Crystal & Space group & Functional & Remark & Energy of mixing ΔE_mix (reference states: Mg₂PtPd₃ and Mg₂PtAg₃, both in space group Cmmm) [meV atom⁻¹] \\
\hline
Mg₄Pt₂AgPd₅ & C2/m, monoclinic & HSE & doubtful: it includes the strain energy of another functional's geometry & -14.04 \\